We ran r2SCAN+rVV10 on initially bare rutile TiO2(110), after adsorbing 7.8 HBr per nm² (1.15 nm² cell) (remark: a rebuilt layer, which a real surface needn't reach; from a provisional projection; sensitive to the slab's thickness) and found that its ⟨ICOHP⟩ of H–O bonds, added H bound to 1 O is -8.49 eV and its ⟨ICOBI⟩(H–O), added H, CN_O = 1 is 0.66.